Computed values

When Zn3In2S6 in #156 is calculated with SevenNet-l3i5+D3(BJ) (machine-learned potential), the enthalpy of formation is -0.72 eV atom⁻¹.

When LaYAl2O6 in #121 (uniaxially strained by -4.5% along [001], zero transverse strain) is calculated with optB86b-vdW (remark: doubtful), the hole effective mass (harmonic mean over directions) is 1.971 m_0.

We ran PET-OMAD-S (machine-learned potential) on TaNbW2S8 in #6 and found that its lowest zone-center optical phonon frequency (negative if imaginary) is 82.94 1/cm.

We ran DFT (PBEsol) on GaAl3N4 in P3m1 (-1% biaxial strain in the (0001) plane) and found that its (0001) out-of-plane strain is 0.543 %.